Computed values

PBEsol predicts that ZrNb2 (Fd-3m) has a cell volume per atom of 19.5 Å³/atom. SevenNet-0 (machine-learned potential) predicts that Nb2S5 (Pmmn) has an arithmetic mean of the Voigt and Reuss shear moduli of 17.25 GPa, a Young's modulus (Voigt–Reuss–Hill average) of 46.88 GPa, an isotropic Poisson ratio (VRH) of 0.359, a vL (polycrystal) of 5.009 km/s, a shear sound speed (polycrystalline) of 2.348 km/s and a Debye temperature from elastic constants of 264.8 K.